Computed values

[hybrid DFT (HSE06)] CuGaC4N4 (space group P-43m): calculated electronic band gap = 4.64 eV
[GW (G0W0 from r2SCAN)] silver zirconium fluoride (Ag7Zr6F31) (space group R-3), under uniaxial strain of -1% in the [11-20] direction: calculated electronic band gap = 5.81 eV